DFT results

ωB97M-V//r²SCAN+rVV10 gives the reaction O-H* + Hf(OtBu)4 → O-Hf(OtBu)3* + tBuOH (Hf(OtBu)4 = tetrakis(tert-butoxo)hafnium) at a full inhibitor layer of butylphosphonic acid (bound by BuPO3H2 + OH* → PC4H10O3* + H2O; 3.3 per nm²) on amorphous HfO2 with 6.7 OH per nm² (1.19 nm² cell) (remark: not checked against measurements; crowded by its periodic images; from a constrained structure, not a true saddle; one patch of a glass that a learned potential made; other bonds change too) an activation barrier (from the adsorbed state) of 6.64 eV.
DFT-r2SCAN predicts that an O atom (neighbours Ga at 1.85 Å (which has 4 O), Ga at 1.86 Å (3 O), In at 2.13 Å (6 O); 2.84 Å from the defect) at an O vacancy (charge +1; the missing O was bonded to 1 Ga and 3 Zn; nearest metals Ga at 1.6 Å, Zn at 2.0 Å, Zn at 2.1 Å, Zn at 2.3 Å and Zn at 3.3 Å) in amorphous In-Ga-Zn oxide (In:Ga:Zn = 1:1:2) (remark: not checked against measurements; a learned potential made the glass; this form is never the stable one in HSE06) has an isotropic ¹⁷O hyperfine coupling of -35.2 MHz, a principal ¹⁷O hyperfine value (smallest in size) of -25.3 MHz, a principal ¹⁷O hyperfine value (middle in size) of -25.5 MHz and a principal ¹⁷O hyperfine value (largest in size) of -54.6 MHz.
DFT-HSE06 predicts that a Ga monovacancy (V_Ga) in indium gallium zinc oxide [No. 10] (Ga and Zn ordered in rows, charge 0, spin 1/2, about C1 symmetry, nucleus: O with 1 O at 1.32 Å and 1 In at 2.34 Å, part of the defect and with the most spin) (remark: the state is in doubt) has a net p spin on the atom (in its PAW sphere) of 0.432 electrons.
RPBE on r²SCAN+rVV10 geometries gives (001)-oriented polar orthorhombic HfO2 (space group Pca2_1) between short-circuited vanadium-terminated VN(111) electrodes (film thickness 8 cation planes, misfit strain taken up by rock-salt VN, sharp interfaces, no domain walls, P measured from cubic fluorite) (remark: the same calculation in HSE06 missed its lab check) an electron barrier (interface that the polarization points away from) of 1.42 eV, an electron barrier (interface that the polarization points toward) of 1.73 eV, a hole barrier (interface that the polarization points away from) of 3.17 eV and a hole barrier (interface that the polarization points toward) of 2.86 eV.